[HSE06@PBE] orthorhombic mercury monoxide: computed energy band gap = 2.17 eV; vs experiment: band gap = 2.15 eV (300 K)